When trigonal NaLi₂Ga₃S₃Se₃ (P31m, trigonal) is calculated with RPBE (remark: doubtful: it includes the strain energy of another functional's geometry), the mixing enthalpy with respect to P3m1 LiGaSSe and P3m1 NaGaSSe is 10.98 meV per atom.